First-principles data

formula & space group & method & self-consistent anisotropy field in r2SCAN [T] & self-consistent magnetic hardness κ in r2SCAN & self-consistent bound on the energy product in r2SCAN [kJ/m³] & magnetisation μ0M in r2SCAN [T] \\
\hline
Ni6Fe6Th & P4/nmm & r²SCAN & 0.9 & 0.58 & 382 & 1.39 \\